According to rev-vdW-DF2, PdCuAl$_2$ (P4/mmm) has a volume per atom of 13.9 Å³ per atom.